Calculated properties

formula & system & theory & remark & ⁶⁹Ga isotropic hyperfine coupling [MHz] & axial hyperfine coupling constant b of ⁶⁹Ga (with A∥ = a + 2b) [MHz] \\
\hline
gallium nitride (GaN) & Ga vacancy paired with Ga-site Sc, charge 0, spin 3/2, about Cs symmetry, nucleus: Ga with 4 N at 1.92 to 1.94 Å, 3.9 Å from the atom with the most spin, mean of 2 alike & HSE06 & the isotropic part lacks core polarization & -32.4 & -0.28 \\